Computed values

According to PBE0, hexagonal VCo3 in P6_3/mmc has an enthalpy of formation of -0.07 eV atom⁻¹.
At the DFT-r2SCAN level, tetragonal FeRuAl2 in I4/mmm shows an enthalpy of formation of -0.47 eV atom⁻¹.
At the r2SCAN+U+rVV10 level, LiMoCl6 in P1 shows an enthalpy of formation of -1.19 eV atom⁻¹.
According to DFT-r2SCAN, MnVSe3 in P21/m has an enthalpy of formation of -0.87 eV atom⁻¹.
According to MS2, cubic Ru3Sn7 in Im-3m has an enthalpy of formation of -0.26 eV atom⁻¹.
According to DFT-r2SCAN, BaCaAl2 in C2/m has an enthalpy of formation of -0.24 eV atom⁻¹.
According to r2SCAN+U, monoclinic trivanadium heptoxide in P2_1 has an enthalpy of formation of -2.29 eV atom⁻¹. Measurements on V3O7 (C2/c) find a formation enthalpy of -2327.9 kJ/mol (298 K).
According to optB86b-vdW, rhombohedral antimony arsenide in R3m has an enthalpy of formation of -0.01 eV atom⁻¹.
According to DFT-r2SCAN, tetragonal Ra3Yb2O5Te in P4/mmm has an enthalpy of formation of -2.91 eV atom⁻¹.
According to r2SCAN+rVV10, monoclinic (C4N4S4Cl2)(PF6) in C2/c has an enthalpy of formation of -0.81 eV atom⁻¹.
At the DFT-r2SCAN level, orthorhombic La3PdGe3 in Imm2 shows an enthalpy of formation of -0.95 eV atom⁻¹.
According to DFT-r2SCAN, KLiBiF6 in P-31c has an enthalpy of formation of -2.61 eV atom⁻¹.